According to DFT-LDA, monoclinic intermetallic CaLa2Ni2 [P2/m] has a mean density of states in a window of roughly ±0.4 eV centred on EF of 0.929 states/eV per atom.